DFT results

- (110)-oriented WMoGe2Si2 surface (P4/mmm), thickness t = 9.2 Å: PET-OMAD-S (machine-learned potential) surface energy 1.91 J/m2
- ScV2B6 (P6/mmm), (10-10) surface, 13.6 Å film: PBEsol surface energy 4.27 J/m2
- VFeGa (I4mm), (110) surface, 14.1 Å film: MACE-MPA-0 (machine-learned potential) surface energy 1.82 J/m2
- FeCo3Ni2 (C2/m), (110) surface, 9.6 Å film: PBEsol surface energy 2.78 J/m2
- (11-20)-oriented Nb4SnC2S surface (P-6m2), thickness t = 6.5 Å: PBEsol surface energy 2.30 J/m2
- (11-20)-oriented V4AlC2P surface (P-6m2), thickness t = 7.4 Å: SevenNet-l3i5 (machine-learned potential) surface energy 2.54 J/m2
- (100)-oriented Zr2MoGe2 surface (P4/mbm), thickness t = 13.6 Å: HISS+SOC (remark: doubtful: it includes the strain energy of another functional's geometry) surface energy 2.65 J/m2
- In3B2PAs4 (Imm2), (100) surface, 3.8 Å film: mBEEF (remark: doubtful: it includes the strain energy of another functional's geometry) surface energy 0.33 J/m2
- Sc8Ta (I4/mmm), (001) surface, 4.5 Å film: HSE06 (remark: doubtful: it includes the strain energy of another functional's geometry) surface energy 1.15 J/m2
- InAl3P3As (Cm), (010) surface, 6.0 Å film: PET-MAD-S 1.6 (machine-learned potential) surface energy 0.92 J/m2
- (010)-oriented MgCdSSe surface (Cm), thickness t = 6.3 Å: r2SCAN surface energy 0.49 J/m2
- (11-20)-oriented SrMgZn2 surface (R-3m), thickness t = 9.2 Å: PBEsol surface energy 0.74 J/m2
- (010)-oriented Sn5S6 surface (C2/m), thickness t = 5.6 Å: PBEsol surface energy 0.67 J/m2
- Ni2AuInSb (P3m1), (11-20) surface, 6.3 Å film: HSE06 (remark: doubtful: it includes the strain energy of another functional's geometry) surface energy 1.05 J/m2
- (10-10)-oriented Ti2InN MAX phase surface, thickness t = 13.2 Å: HISS (remark: doubtful: it includes the strain energy of another functional's geometry) surface energy 2.36 J/m2
- (100)-oriented ordered AlP0.5As0.5 surface (Pca21), thickness t = 6.8 Å: sX-LDA (remark: doubtful: it includes the strain energy of another functional's geometry) surface energy 0.56 J/m2